r²SCAN+rVV10+SOC predicts that the (101̄0) facet of Ba2 Mg1 Sn6 (space group P3̄m1, trigonal) (18.0 Å thick film) has a WF of 2.91 eV.

r²SCAN+D3(BJ) predicts that Al4 Ga1 In1 Se6 (space group Cm, monoclinic) has a mean atomic volume of 25.5 Å^3/atom.

In experiments on WN (P-6m2), a = 2.893, c = 2.826 Å (simple hexagonal, 298 K). r2SCAN gives hexagonal WN (space group P6̄m2, hexagonal) a lattice parameter along the a axis of 2.861 Å and a c-axis length of 2.893 Å.

r2SCAN predicts that the (112̄0) facet of F6 Li1 Pd1 Rb1 (space group P312, trigonal) (5.2 Å thick film) has a surface energy σ of 0.83 J m-2.

HISS+SOC gives the (100) facet of Ir1 Si2 Y2 (space group P4/mbm, tetragonal) (9.7 Å thick film) a near-Fermi-level density of states (DOS, window half-width ≈ 0.2 eV) of 0.479 states/eV per atom.

PBEsol+U gives Ga substituting for Co in CoB2O4 (space group C2/c) (25% Ga) (remark: not the ground state) a total spin magnetic moment of the cell of 8 μ_B and a maximum spin magnetic moment on a single atom of 2.538 μ_B.

WC gives Ta(Zr) in Al3 Hf2 Zr2 (space group P6/mmm, hexagonal) (1/12 substitution) (remark: doubtful: it includes the strain energy of another functional's geometry) a substitution energy of 0.78 eV.

PBEsol gives neutral Ba(In) in Ba9 In4 N1 (space group P1̄, triclinic) (28-atom supercell) a near-Fermi-level density of states (DOS, window half-width ≈ 0.4 eV) of 0.935 states/eV per atom.